Simulation summary

r2SCAN+rVV10 predicts that CsNaSn$_2$Sb$_2$ (space group Pm) has a density of 4.34 g/cm³, an energy above competing phases of 117 meV/atom and a cohesive energy of 2.68 eV/atom.
r2SCAN predicts that Ta$_2$Co$_{13}$Ni$_8$B$_6$ (space group Fm$\bar{3}$m) has a density of 9.66 g/cm³, an energy above competing phases of -3 meV/atom, a cohesive energy of 5.50 eV/atom and a states at Fermi level of 0.56 per eV per atom.
r2SCAN predicts that Ta3Mo3N4 (space group Cm) has a density of 12.72 g/cm³, an energy above competing phases of 55 meV/atom, a cohesive energy of 6.86 eV/atom and a states at Fermi level of 0.27 per eV per atom.
r2SCAN+rVV10 gives Y$_3$Au$_3$BiSb$_3$ (space group R3c) a density of 9.77 g/cm³, an energy above competing phases of 6 meV/atom and a cohesive energy of 4.44 eV/atom.
r2SCAN+rVV10 predicts that In4C6Te5 (space group P3m1) has a density of 5.22 g/cm³, an energy above competing phases of 23 meV/atom and a cohesive energy of 4.86 eV/atom.
r2SCAN predicts that α-trizinc diphosphide has a density of 4.69 g/cm³ and an energy above competing phases of -73 meV/atom. Experimentally, it has a density of 4.55 g/cm³ (tetragonal D5_9 type).
r2SCAN+U gives BiCuO$_2$ (space group P2$_1$/m) a density of 7.80 g/cm³ and an energy above competing phases of 32 meV/atom.
r2SCAN gives MgTiWO$_6$ (space group R3) a density of 5.66 g/cm³, an energy above competing phases of 99 meV/atom and a cohesive energy of 6.27 eV/atom.
r2SCAN predicts that NaSnSi$_2$As$_3$ (space group P6$_3$) has a density of 4.35 g/cm³, an energy above competing phases of 173 meV/atom and a cohesive energy of 3.28 eV/atom.
r2SCAN+rVV10 predicts that NaAlAs$_4$ (space group Pnma) has a density of 4.15 g/cm³, an energy above competing phases of 30 meV/atom and a cohesive energy of 3.21 eV/atom.
PBEsol predicts that LaSiN$_2$H (space group Pca2$_1$) has a density of 5.34 g/cm³ and an energy above competing phases of -8 meV/atom.
r2SCAN+rVV10 predicts that platinum disulphide (space group R$\bar{3}$m) has a density of 7.23 g/cm³, an energy above competing phases of 9 meV/atom and a cohesive energy of 4.53 eV/atom. In the lab, PtS2 (P-3m1) shows a cohesive energy of 4.25 eV per atom (heats of formation). In the lab, PtS2 (hexagonal, P-3m1) shows a density of 7.85 g/cm³ (298 K).